First-principles data

When YCo2Ge2 [I4/mmm, no. 139] is calculated with r2SCAN meta-GGA, the density is 7.54 g/cc.
When GaPO4 [Cc, no. 9] is calculated with r2SCAN meta-GGA, the density is 3.01 g/cc, the E_compound − E_competing phases is 12 meV per atom and the atomisation energy per atom is 5.23 eV/atom. Measurements on GaPO4 (α-quartz homeotype, P3121) find a density of 3.57 g/cm³ (single crystal, 298 K).
When Cs2TlAsBr6 [R-3, no. 148] is calculated with r2SCAN+rVV10, the density is 4.64 g/cc and the atomisation energy per atom is 2.82 eV/atom.
When ZrCuGe [P4/nmm] is calculated with r2SCAN meta-GGA, the density is 7.73 g/cc, the atomisation energy per atom is 5.13 eV/atom and the D(EF) is 0.362 per eV per atom.
When orthorhombic ReO2 is calculated with r2SCAN meta-GGA, the density is 11.61 g/cc, the E_compound − E_competing phases is -75 meV per atom and the atomisation energy per atom is 6.05 eV/atom. In the lab, it shows a density of 11.4 g/cm³ (orthorhombic, 298 K).
We ran DFT (PBE) on LaCuZnSbP [P3m1, no. 156] and found that its density is 6.16 g/cc, its E_compound − E_competing phases is 73 meV per atom and its atomisation energy per atom is 3.63 eV/atom.
We ran r2SCAN meta-GGA on Sr3LaSb3 [R3c, no. 161] and found that its density is 5.17 g/cc and its atomisation energy per atom is 3.79 eV/atom.
We ran r2SCAN meta-GGA on ZrNbTlC [P63mc] and found that its density is 9.69 g/cc, its atomisation energy per atom is 6.02 eV/atom and its D(EF) is 0.296 per eV per atom.
When K5ReO6 [C2/m] is calculated with r2SCAN meta-GGA, the density is 4.00 g/cc, the E_compound − E_competing phases is -61 meV per atom and the atomisation energy per atom is 4.25 eV/atom.
When NdZnSbO [P4/nmm, no. 129] is calculated with r2SCAN meta-GGA, the density is 6.94 g/cc and the E_compound − E_competing phases is -47 meV per atom.
When ZrZnGa2 [P4/mmm] is calculated with r2SCAN meta-GGA, the density is 7.43 g/cc, the E_compound − E_competing phases is -11 meV per atom, the atomisation energy per atom is 3.74 eV/atom and the D(EF) is 0.24 per eV per atom.
When alpha-Na2B4O7 is calculated with r2SCAN+rVV10, the density is 2.35 g/cc, the E_compound − E_competing phases is 14 meV per atom and the atomisation energy per atom is 6.20 eV/atom. Experiment gives it a density of 2.27 g/cm³ (298 K, crystalline).
We ran r2SCAN meta-GGA on In2Ta4O11 [R-3c, no. 167] and found that its density is 8.75 g/cc, its E_compound − E_competing phases is 50 meV per atom and its atomisation energy per atom is 6.68 eV/atom.
We ran r2SCAN meta-GGA on NaTaN2 [Cm] and found that its density is 8.08 g/cc and its atomisation energy per atom is 5.77 eV/atom.
We ran r2SCAN meta-GGA on Li3IrPd [R-3m, no. 166] and found that its density is 7.81 g/cc, its E_compound − E_competing phases is 72 meV per atom, its atomisation energy per atom is 3.46 eV/atom and its D(EF) is 0.27 per eV per atom.
We ran r2SCAN meta-GGA on KNi3PbS2 [R-3m] and found that its density is 5.38 g/cc, its atomisation energy per atom is 3.87 eV/atom and its D(EF) is 0.09 per eV per atom.
We ran r2SCAN+rVV10 on Hf2NCl2 [R-3m, no. 166] and found that its density is 8.73 g/cc, its atomisation energy per atom is 6.02 eV/atom and its D(EF) is 0.19 per eV per atom.
We ran r2SCAN meta-GGA on BeAuAlO3 [R3m, no. 160] and found that its density is 8.05 g/cc, its E_compound − E_competing phases is 35 meV per atom and its atomisation energy per atom is 5.59 eV/atom.
When LiPtAl2 [Fm-3m, no. 225] is calculated with DFT (PBEsol), the density is 7.73 g/cc and the D(EF) is 0.24 per eV per atom.
When LiBH3 [Pa-3] is calculated with r2SCAN meta-GGA, the density is 0.96 g/cc, the E_compound − E_competing phases is 32 meV per atom and the atomisation energy per atom is 3.31 eV/atom.
When KBH4 [F-43m, no. 216] is calculated with r2SCAN meta-GGA, the density is 1.07 g/cc, the E_compound − E_competing phases is 22 meV per atom and the atomisation energy per atom is 3.16 eV/atom. Experiment gives it a density of 1.178 g/cm³ (cubic).
When Y2PtAu [Fm-3m] is calculated with DFT (PBE), the density is 10.57 g/cc, the E_compound − E_competing phases is 58 meV per atom, the atomisation energy per atom is 5.27 eV/atom and the D(EF) is 0.70 per eV per atom.
We ran r2SCAN+rVV10 on K6Ti2O7 [P2_1/c, no. 14] and found that its density is 2.62 g/cc, its E_compound − E_competing phases is 12 meV per atom and its atomisation energy per atom is 4.81 eV/atom.
We ran r2SCAN meta-GGA on Cs2ZrSCl4 [P4/mmm, no. 123] and found that its density is 3.14 g/cc, its E_compound − E_competing phases is 12 meV per atom and its atomisation energy per atom is 4.10 eV/atom.
We ran r2SCAN meta-GGA on Ba3Sr2Ge3 [Ima2, no. 46] and found that its density is 4.63 g/cc, its E_compound − E_competing phases is 49 meV per atom, its atomisation energy per atom is 3.30 eV/atom and its D(EF) is 0.37 per eV per atom.
When RbAu [Cmcm] is calculated with DFT (PBEsol), the density is 6.75 g/cc and the D(EF) is 0.04 per eV per atom. Experiment gives RbAu (CsCl type, Pm-3m) a density of 6.78 g/cm³.
When CsInSe2 [I-42d, no. 122] is calculated with r2SCAN+rVV10, the density is 4.80 g/cc, the E_compound − E_competing phases is 62 meV per atom and the atomisation energy per atom is 3.30 eV/atom.
We ran r2SCAN+rVV10 on Ge7Se6Br2 [R3m] and found that its density is 4.78 g/cc and its atomisation energy per atom is 3.33 eV/atom.
When TaBe2 [P6/mmm] is calculated with r2SCAN meta-GGA, the density is 9.70 g/cc, the E_compound − E_competing phases is 21 meV per atom, the atomisation energy per atom is 5.41 eV/atom and the D(EF) is 0.30 per eV per atom. In experiments on TaBe2 (Fd-3m), the density is 9.577 g/cm³ (X-ray density).
When Mg4ScPS4 [P4/nmm, no. 129] is calculated with HSE06 hybrid DFT, the density is 2.81 g/cc and the E_compound − E_competing phases is 16 meV per atom.
When Li3Pd2Br7 [P-1, no. 2] is calculated with r2SCAN+rVV10, the density is 4.78 g/cc, the E_compound − E_competing phases is 63 meV per atom and the atomisation energy per atom is 3.02 eV/atom.
When AgAt [Fm-3m, no. 225] is calculated with r2SCAN+rVV10, the density is 8.77 g/cc and the E_compound − E_competing phases is 33 meV per atom.